Simulation summary

Co1 Mn3 (space group P63/mmc, no. 194) / r2SCAN meta-GGA / DOS within ~0.2 eV of E_F: 1.109 states/eV per atom